DFT results

* C₂SiSn (P3m1, no. 156): DFT-PBEsol electron effective mass m* 0.38 m_0
* smithsonite (ZnCO3) (R-3c), at 5 GPa: DFT-PBEsol electron effective mass m* 0.69 m_0
* Hf₂O₆Sn (P3̄m1, no. 164): SCAN electron effective mass m* 0.61 m_0
* NaBiO2 (R-3m), +4.5% biaxial strain in the (10-10) plane, other dimensions held: DFT-PBE electron effective mass m* 0.36 m_0
* Ag₂CdCl₆Mn (R3, no. 146): DFT-PBEsol electron effective mass m* 0.29 m_0
* tetragonal lead titanate, (110)-plane biaxial strain: +2%: optB88-vdW (remark: doubtful) electron effective mass m* 0.88 m_0
* K2NaCl3 (I4/mmm), -2% biaxial strain in the (001) plane: vdW-DF-cx electron effective mass m* 0.45 m_0
* AgORb (I4/mmm, no. 139), ε_biax = -1.5% in the (100) plane, all other strains zero: DFT-PBEsol electron effective mass m* 0.47 m_0
* In₄SSeTe₂ (P3m1, no. 156): DFT (r2SCAN) electron effective mass m* 0.10 m_0
* AuKS (Cmcm, no. 63), ε_[001] = -1.6%, uniaxial: AM05 electron effective mass m* 0.50 m_0
* Cl₆HgPb₂ (I4/mmm, no. 139): DFT (r2SCAN) electron effective mass m* 0.43 m_0
* AlBN₃Y (P3m1, no. 156): DFT-PBEsol electron effective mass m* 0.27 m_0